Calculated properties

formula; symmetry; method; remark; result
GaIn3N4; Cm; hybrid DFT (HSE06); -; heat of formation -0.04 eV atom⁻¹
AsCdInS; R3m; hybrid DFT (HSE06); -; computed bandgap energy 0.87 eV
CoGdGe2Ru; I-4m2; DFT (r2SCAN); the magnetic order is undecided; "largest atom-resolved magnetic moment 7.12 Bohr magnetons; saturation magnetic polarisation J_s 1.00 T; magnitude of the spin polarisation P at the Fermi energy 3 %; E(lowest non-FM order) − E(FM) 1 meV per magnetic atom"
half-Heusler FeTeTi; -; DFT (r2SCAN); -; "computed E_g (direct) 1.74 eV; computed fundamental gap including spin–orbit effects 1.28 eV"